We ran SevenNet-0 (machine-learned potential) on ClFK2 in #166 and found that its G_Hill is 10.42 GPa, its modulus of elasticity (Hill average) is 26.65 GPa, its elastic constant C11 is 32.39 GPa, its elastic constant C12 is 14.60 GPa, its elastic constant C13 is 14.06 GPa and its elastic constant C33 is 31.14 GPa.
When Au2GeHgSSe2Te in #1 is calculated with PBEsol, the ΔEf is -0.1 eV atom⁻¹.
We ran PBEsol on Hf2AuC (hafnium gold carbide) in #160 and found that its lowest q = 0 optical phonon frequency ν_opt (minus sign if imaginary) is 67.48 1/cm.
When intermetallic TiZrInGa in #99 is calculated with HISS, the calculated band-gap energy is 0.0 eV.
When SrCaSb4 in P-1 (+1% biaxial strain in the (001) plane, other dimensions held) is calculated with PBEsol (remark: without LO-TO splitting), the top zone-centre optical mode is 169 1/cm.
When Mo6RuNi in Pm-3 is calculated with MACE-MPA-0 (machine-learned potential), the longitudinal wave speed cL in a polycrystal is 6.099 km s⁻¹, the polycrystalline transverse sound velocity is 2.898 km s⁻¹ and the θD from the mean sound velocity is 395.3 K.
We ran PBEsol on ScRhSe (scandium rhodium selenide) in #216 and found that its lowest q = 0 optical phonon frequency ν_opt (minus sign if imaginary) is 165.5 1/cm.
When intermetallic Ni2CuZn in #12 (at the lattice parameters of Ir2CuZn) is calculated with r2SCAN, the near-Fermi-level density of states (DOS, window half-width ≈ 0.2 eV) is 0.720 states/eV per atom, the average Fermi velocity is 3.892 10⁵ m/s, the DOS spin polarization near EF is -40.66 % and the largest atomic spin magnetic moment is 0.499 μB.
When Cs2Bi2O5 (cesium bismuth oxide) in #1 is calculated with HSEsol, the calculated minimum vertical band gap is 2.569 eV.
When MgHgS2 (magnesium mercury sulfide) in #31 is calculated with SevenNet-l3i5 (machine-learned potential), the volume is 23 Å^3/atom.
When W5TaN6 in P3m1 is calculated with HSE06, the volume is 12 Å^3/atom.
We ran r2SCAN+D3(BJ)-ATM on Zr3GaN (zirconium gallium nitride) in #63 and found that its volume is 17 Å^3/atom.